First-principles data

1. reaction Ru(cymene)(tmm)* + O* → Ru(cyclo[C(C(CH3)2)CHCHC(CH3)CHCH])(tmm)* + OH* on Ru(0001), cymene: p-cymene, tmm: trimethylenemethane: harmonic transition-state theory on RPBE//rev-vdW-DF2 (remark: only an estimate, as no saddle converged) log10 of the forward reaction rate per site in s⁻¹ at unit coverages and 200 °C -2.7, log10 of the forward reaction rate per site in s⁻¹ at unit coverages and 300 °C 0.0, log10 of the forward reaction rate per site in s⁻¹ at unit coverages and 400 °C 1.9, log10(k_rev/s⁻¹) at 300 °C, per site at unit coverages -14.2